PBEsol run on cubic K₃W₄O₁₂ in Im3̄m, at 8 GPa finished: atomic volume = 12.0 A^3/atom
PBE run on Sc3YIn2N6 in C2/m (remark: doubtful) finished: harmonic mean of the directional hole effective masses = 0.521 m₀
PET-MAD-S 1.6 (machine-learned potential) run on diamond-cubic Si, at 10 GPa finished: relative enthalpy ΔH vs. the Pm3̄m polymorph = -181.9 meV/atom
rev-vdW-DF2 run on HfSSe in P3m1, +1.5% shear strain between [0001] and [1-100] (remark: without LO-TO splitting) finished: highest optical phonon frequency at Γ = 298 cm^-1
RPBE run on hexagonal La₂BiFeO₆ in P6̄m2 finished: E_f = -2.23 eV/atom
PBEsol run on trigonal Mo₃CrN₄ in P3̄m1, -0.8% uniaxial strain along [1-100] finished: average Poisson strain = 0.197 %
PBE run on orthorhombic InSn in Cmme, -3% biaxial strain in the (100) plane finished: average in-plane stress (tensile positive) = -0.713 GPa
AM05 run on orthorhombic TaNbSe₅ in Cmcm finished: density of electronic states g(E) within roughly 0.4 eV on either side of the Fermi level = 0.520 states/eV per atom